First-principles data

perturbation theory (r²SCAN) run on Y2ScN3 [P-3m1], temperature: 300, bands: hse06, carriers: electrons, doping: 19 finished: electronic permittivity, as AMSET was given it = 9.9
perturbation theory (r²SCAN) run on CuHg2AlS4 [I-4, #82] finished: electronic permittivity, as AMSET was given it = 8.4
perturbation theory (r²SCAN) run on CdZnGe2P4 [I-4] finished: electronic permittivity, as AMSET was given it = 10.8
perturbation theory (r²SCAN) run on In4(P2S6)3 [P21/c] finished: electronic permittivity, as AMSET was given it = 5.8
perturbation theory (r²SCAN) run on Cu2SiS3 [Cmc2_1, #36] finished: electronic permittivity, as AMSET was given it = 7.8
perturbation theory (r²SCAN) run on Ga4GeSb2Te [I-42m, #121] finished: electronic permittivity, as AMSET was given it = 14.5
perturbation theory (r²SCAN) run on MgCdSe2 [Pna2_1, #33], temperature: 600, bands: hse06, carriers: electrons, doping: 19 finished: electronic permittivity, as AMSET was given it = 5.1
perturbation theory (r²SCAN) run on Cu2Ga2Te3S [C2] finished: electronic permittivity, as AMSET was given it = 10.7
perturbation theory (r²SCAN) run on Al2CO [R-3m, #166] finished: electronic permittivity, as AMSET was given it = 5.4
perturbation theory (r²SCAN) run on AsSe2 [C2] finished: electronic permittivity, as AMSET was given it = 10.1
perturbation theory (r²SCAN) run on ZnBe2S3 [Fdd2, #43] finished: electronic permittivity, as AMSET was given it = 5.2
perturbation theory (r²SCAN) run on arsenopyrite-type RuSbTe finished: electronic permittivity, as AMSET was given it = 19.9